DFT results

Electron carriers in Au2BaGeS3Se [P1, triclinic] was studied in HSE06 with spin–orbit coupling, where its largest ratio of power factor to scattering time at 300 K with a thermopower of at least 100 μV/K in magnitude equals 4.2 ×10¹⁰ W/(m K² s). Within HSE06 with spin–orbit coupling, holes in the valence band of P2PtSi3 [P1, triclinic] is found to have a largest ratio of power factor to scattering time at 300 K with a thermopower of at least 100 μV/K in magnitude of 9.8 ×10¹⁰ W/(m K² s). Within HSE06 with spin–orbit coupling, electrons in RuMo2Se4 [P-1] is found to have a largest ratio of power factor to scattering time at 300 K with a thermopower of at least 100 μV/K in magnitude of 6.3 ×10¹⁰ W/(m K² s). Within r2SCAN with spin–orbit coupling, holes in the valence band of Bi2MgSe4 [R-3m, rhombohedral] (remark: The undoped crystal's own electrons and holes change the coefficient by 10 μV/K or more up to 10¹⁸ per cm³ at 600 K and up to 10¹⁹ at 900 K, and the second set's often at heavier doping and lower temperature too. Those values, of which some even have their sign reversed, hang on the gap, and on giving electrons and holes the same relaxation time. r2SCAN usually makes a gap too narrow. HSE06 gives these bands a gap of 0.51 eV) is found to have a largest ratio of power factor to scattering time at 300 K with a thermopower of at least 100 μV/K in magnitude of 2.4 ×10¹⁰ W/(m K² s) and a largest ratio of power factor to scattering time at 600 K with a thermopower of at least 100 μV/K in magnitude of 6.7 ×10¹⁰ W/(m K² s).